Simulation summary

r²SCAN+rVV10 run on a single Mo adatom on Al(111) under 3% of biaxial compression (remark: this method missed its lab check on metal adatoms; functionals disagree on its spin; one such structure, met by chance) finished: Ead from the free atom, after surface incorporation or rearrangement = -5.591 eV